DFT results

Calculations on Li2MnCl6 (P42/mnm, no. 136) with GGA-PBE yield a net spin moment of 0.33 μB per atom.

With r2SCAN+rVV10, we obtain for Mn2SiON2 (Cmc21, no. 36) a net spin moment of 0.00 μB per atom.